{"formula": "TiRuSi", "sg": "Pnma, orthorhombic", "xc": "r²SCAN+rVV10", "modulus of rigidity [GPa]": 85, "Young's modulus E [GPa]": 223}